Calculated properties

compound & symmetry & system & method & remark & principal ²⁷Al hyperfine value (smallest in size) [MHz] & principal ²⁷Al hyperfine value (middle in size) [MHz] & principal ²⁷Al hyperfine value (largest in size) [MHz] \\
\hline
wurtzite AlN & P63mc & Cl on N's site, charge -1, spin 1/2, about Cs symmetry, nucleus: Al with 3 N at 1.89 to 1.99 Å and 1 Cl at 2.31 Å, with the most spin & HSE06 & the isotropic part lacks core polarization & 51.0 & 65.8 & 91.9 \\
α-Al2O3 & R-3c & F on O's site next to interstitial H, charge +1, spin 1/2, about C1 symmetry, nucleus: Al with 5 O at 1.86 to 1.95 Å, 1 H at 1.93 Å and 1 F at 2.03 Å, 1.93 Å from the atom with the most spin & HSE06 & this charge is never the stable one; the isotropic part lacks core polarization & -12.8 & -24.1 & -24.8 \\